Computed values

Crystal, Case, Method, Shortest bond length from Pt to ammonia [angstrom], Longest Pt–ammine bond length [angstrom], r(Pt-OH) [angstrom]
aqueous [Pt(NH3)3(OH)]⁺, "square planar, singlet", B3LYP-D4/C-PCM with no outer waters, 2.067, 2.080, 2.019